Computed values

Within DFT-r2SCAN, ordered Sn<sub>0.5</sub>Si<sub>0.125</sub>Ge<sub>0.375</sub> (No. 25) (under +6.75% shear between [001] and [100]) is found to have a mean NN distance of 2.591 angstrom, a minimum distance from Sn to its nearest neighbors of 2.646 angstrom and a maximum first-shell bond length around tin of 2.817 angstrom.